DFT results

Ni impurity at the (11-24) symmetric tilt boundary with [1-100] tilt axis in hexagonal close-packed Ru, one solute atom per 0.65 nm² by RPBE (remark: the same calculation in r2SCAN missed its lab check) → segregation energy at the most stable site, relative to a substitutional site in bulk Ru (negative = favorable segregation) -0.34 eV